{"formula": "BaF7MgSc", "sg": "Amm2, #38", "xc": "r2SCAN", "calculated band-gap energy [eV]": 6.45}
{"formula": "CsRbNb2O6", "sg": "R3m", "xc": "r2SCAN", "calculated band-gap energy [eV]": 3.36}
{"formula": "NaScSe3Zn", "sg": "Pnma, #62", "xc": "HSE06", "calculated band-gap energy [eV]": 2.49}
{"formula": "CsNaTe", "sg": "Pnma, #62", "xc": "G0W0 with spin-orbit coupling", "calculated band-gap energy [eV]": 3.73}